formula, symmetry, case, method, remark, isotropic component of the ⁹¹Zr hyperfine tensor [MHz]
baddeleyite (O2Zr), -, "(Nb(Zr)–Hf(Zr)) defect complex, charge -1, spin 1, about C1 symmetry, nucleus: Zr with 7 O at 2.07 to 2.26 Å, 3.43 Å from the atom with the most spin", r²SCAN on HSE06 geometries, hardly checked against measurements for such a metal; the isotropic part is numerically unsure by about 3 MHz; the isotropic part lacks core polarization; in a test radical the isotropic part was over 25% off the all-electron value, -2.85
HfO4Zr, "Pc, no. 7", "(V(O)–Ta(Hf)) defect complex, polar orthorhombic phase, Hf and Zr in alternate (001) planes, charge -2, spin 1/2, on the O site with 1 Hf and 2 Zr at a mean 2.11 Å, about C1 symmetry, nucleus: Zr with 6 O at 2.03 to 2.31 Å, 3.06 Å from the atom with the most spin", DFT-HSE06, hardly checked against measurements for such a metal; the isotropic part is numerically unsure by about 3 MHz; the isotropic part lacks core polarization, -22.2